Computed values

DFT (r2SCAN) run on Na2TlInBr4 (Imma) (remark: doubtful) finished: hole mass (harmonic mean over directions) = 1.823 m_e
DFT (r2SCAN) run on Mg3Zn5S6Se2 (P3m1) finished: hole mass (harmonic mean over directions) = 0.497 m_e
MACE-MPA-0 (machine-learned potential) run on BaLaZnNbO₆ (P1, triclinic) finished: lowest optical phonon at the zone centre (negative if imaginary) = 103.1 cm⁻¹
GW (G0W0 from r2SCAN) run on Pb₃CdS₂Se₂ (R3m, rhombohedral), biaxially strained by -2.25% in the (112̄0) plane, cell otherwise fixed finished: computed smallest direct gap = 0.909 eV
EAM (force field) run on Fe6CoNi5 (P2/m), at 9 GPa finished: volume = 11 Å³ per atom
r2SCAN+rVV10 run on SnGe₂S₃ (P2₁/m, monoclinic) (remark: doubtful: the gap is so narrow that the bands may be inverted) finished: mean electron mass = 0.17 electron masses
v2-sregTM run on Mn3Si (Fm-3m), -1% uniaxial strain along [111] finished: net moment = 0.7 μB per atom
vdW-DF2 run on In₅C₃N (P6₃mc, hexagonal), biaxial ε∥ = -0.75%, (101̄0) plane finished: energy relative to the unstrained cell = 0.881 meV/atom, mean in-plane stress, positive in tension = -0.912 GPa